Simulation summary

Compound & Theory & E$_f$ [eV atom⁻¹] \\
\hline
half-Heusler FeTiTe & r²SCAN & -0.41 \\